DFT results

Calculations on interstitial Zr diffusion in rutile germanium dioxide (+4 charge state) with DFT (r2SCAN) (remark: In r2SCAN a form with the displaced host atom further from the guest, or the host further rearranged, lies up to 0.6 eV below the lowest compact form) yield a three-dimensional migration energy of 1.96 eV.
Calculations on Ag vacancy migration in Ag₃(NO₃)₂(N₃) (Cmc2₁) (ion charge: 1, path: the easiest) with HSE06 on a learned potential's paths yield a migration barrier of 0.29 eV.
With DFT (r2SCAN), we obtain for interstitial Ga diffusion in θ-alumina (+1 charge state) a migration barrier height along [0 1 0] of 0.58 eV, an upper limit of the migration energy within the (0 0 1) plane of 2.32 eV and a three-dimensional diffusion barrier (upper limit) of 2.35 eV.
Calculations on interstitial B diffusion in 3C-silicon carbide (+3 charge state) with RPA+ on HSE06's orbitals (remark: this method missed its lab check) yield a three-dimensional diffusion barrier of 3.02 eV.
With RPA+ on HSE06's orbitals, we obtain for Sn migration by the vacancy mechanism in GaAs (zinc-blende, on Ga's site, paired with a vacancy of Ga, charge -2) (remark: this method missed its lab check) a three-dimensional diffusion barrier of 2.17 eV.
With hybrid DFT (HSE06), we obtain for C migration by the interstitial mechanism in YF3 (Pnma) (orthorhombic, charge +4) a migration barrier height along [0 1 0] of 2.12 eV.
With DFT (r2SCAN), we obtain for diffusion of Pt-site W via Pt vacancies in fcc platinum a three-dimensional migration energy of 2.87 eV, a highest TS energy among impurity hops of 2.87 eV, a diffusion activation energy of 3.34 eV, an E_form(vacancy) of 0.58 eV and a solute-vacancy binding energy (positive = attractive) of 0.10 eV.
With hybrid DFT (HSE06), we obtain for interstitial In diffusion in zincblende boron nitride (+3 charge state) (remark: In r2SCAN a form with the displaced host atom further from the guest, or the host further rearranged, lies up to 0.3 eV below the lowest compact form; this method missed its lab check) a three-dimensional diffusion barrier of 4.92 eV.
With hybrid DFT (HSE06), we obtain for Li migration by the interstitial mechanism in Ga2O3 (C2/m) (β-phase, charge +1) a migration barrier height along [0 1 0] of 0.35 eV.
Calculations on Ru migration by the interstitial mechanism in ZrSiO4 (I41/amd) (zircon-type, charge +2) with hybrid DFT (HSE06) (remark: At the highest saddle the closed shell isn't the lowest electronic state; If the spin changes on the way, to 2 unpaired electrons, the barrier in r2SCAN could be as low as 1.82 eV; If the spin changes on the way, to 2 unpaired electrons, the barrier in HSE06 could be as low as 1.93 eV) yield a migration barrier height along [0 0 1] of 2.09 eV.
Calculations on interstitial Ni diffusion in ordered zincblende InGaAs₂ (neutral) with hybrid DFT (HSE06) yield a three-dimensional diffusion barrier of 0.52 eV.
With r2SCAN on a learned potential's paths, we obtain for interstitial Cu diffusion in chalcopyrite CuBS₂ (ion charge: 1, path: the easiest) a migration barrier of 0.09 eV.
With RPA+ on HSE06's orbitals, we obtain for interstitial Ag diffusion in rutile titanium dioxide (+2 charge state, unpaired electrons: 1) (remark: The test that the top is a first-order saddle didn't settle; this method missed its lab check) an E_mig for diffusion along [0 0 1] of 0.41 eV.
Calculations on interstitial Ag diffusion in tetragonal strontium titanate (+1 charge state) with hybrid DFT (HSE06) yield a three-dimensional migration energy of 1.29 eV.
With r2SCAN on a learned potential's paths, we obtain for Cu vacancy migration in SrCu₂O₂ (I4₁/amd) (ion charge: 1, path: the easiest) a migration barrier of 0.64 eV.
Calculations on Cu vacancy migration in 2H-YCuO₂ (P6₃/mmc) (ion charge: 1, path: the easiest) with r2SCAN on a learned potential's paths yield a migration barrier of 1.54 eV.
With hybrid DFT (HSE06), we obtain for interstitial Au diffusion in diamond-cubic carbon (-1 charge state) a three-dimensional migration energy of 7.49 eV.
Calculations on Zr migration by the interstitial mechanism in CdTe (F-43m) (zinc-blende, charge +2, unpaired electrons: 2) with DFT (r2SCAN) (remark: The search reached its limit of time before it had tried every likely hop, so a lower path is likelier than usual; If the spin changes on the way, to 0 unpaired electrons, the barrier in r2SCAN could be as low as 0.86 eV) yield a three-dimensional migration energy of 1.17 eV.
Calculations on interstitial N diffusion in monoclinic hafnium oxide (+3 charge state) with RPA+ on r2SCAN's orbitals (remark: this method missed its lab check) yield a migration barrier in the (1 0 0) plane of 1.68 eV.
Calculations on interstitial Se diffusion in γ-indium(III) selenide (P6₁) (path: the easiest) with r2SCAN+rVV10 on a learned potential's paths yield a migration barrier of 0.33 eV.
Calculations on interstitial P diffusion in zincblende gallium antimonide (+1 charge state) with hybrid DFT (HSE06) yield a three-dimensional diffusion barrier of 0.71 eV.
With hybrid DFT (HSE06), we obtain for diffusion of Ca-site Si via Ca vacancies in fluorite-type calcium fluoride (neutral) a three-dimensional migration energy of 1.51 eV.
Calculations on interstitial Hf diffusion in bixbyite scandium oxide (+4 charge state) with hybrid DFT (HSE06) (remark: In r2SCAN another form that isn't compact lies up to 0.1 eV below the one that the barrier counts from) yield a three-dimensional migration energy of 2.90 eV.
Calculations on interstitial Ca diffusion in β-silicon nitride (+2 charge state) with hybrid DFT (HSE06) (remark: this method missed its lab check) yield an E_mig for diffusion along [0 0 1] of 0.15 eV.
Calculations on Ge migration by the interstitial mechanism in ZnO (wurtzite, charge +2) with hybrid DFT (HSE06) (remark: In r2SCAN a form with the displaced host atom further from the guest, or the host further rearranged, lies up to 0.3 eV below the lowest compact form; this method missed its lab check) yield a migration barrier in the (0 0 1) plane of 0.73 eV.
With RPA+ on HSE06's orbitals, we obtain for Ba vacancy migration in fluorite-type barium fluoride (-2 charge state) (remark: not checked against measurements) an activation energy for one nearest-neighbor hop (4.38 Å) of 2.16 eV.
With DFT (r2SCAN), we obtain for interstitial H diffusion in rutile tin dioxide (+1 charge state) (remark: this method missed its lab check) an E_mig for diffusion along [0 0 1] of 0.76 eV.
Calculations on In migration by the interstitial mechanism in AlN (wurtzite, charge +1) with RPA+ on HSE06's orbitals (remark: r2SCAN's barrier changed by +0.47 eV from the smaller supercell to the larger, so it may not be converged in the cell's size; r2SCAN's value in the smaller cell, where this and the later corrections are taken, differs from the larger cell's by 0.49 eV; this method missed its lab check) yield a migration barrier in the (0 0 1) plane of 0.49 eV.
Calculations on K vacancy migration in rocksalt potassium hydride (-1 charge state) with hybrid DFT (HSE06) yield an activation energy for one nearest-neighbor hop (4.00 Å) of 0.46 eV.
With r2SCAN on a learned potential's paths, we obtain for O vacancy migration in Sr₃Sn₂O₇ (Cmcm) (ion charge: -2, path: the easiest) a migration barrier of 0.60 eV.
With RPA+ on r2SCAN's orbitals, we obtain for interstitial Ti diffusion in bulk 2H-molybdenum disulfide (+2 charge state, unpaired electrons: 2) (remark: r2SCAN's barrier changed by -0.16 eV from the smaller supercell to the larger, so it may not be converged in the cell's size; this method missed its lab check) a migration barrier in the (0 0 1) plane of 1.19 eV.
Calculations on In vacancy migration in InSbS₃ (Pnma) (ion charge: 3, path: the easiest) with r2SCAN+rVV10 on a learned potential's paths yield a migration barrier of 1.20 eV.